Q: What does DD-r2SCANH give for Y₂ScAlS₆ (R3, no. 146)?
A: The theoretical electronic band gap is 3.27 eV.

Q: What does SG4 give for LiSrP (P6̄m2, no. 187) (-2.4% biaxial strain in the (11-20) plane)?
A: The theoretical electronic band gap is 0.60 eV.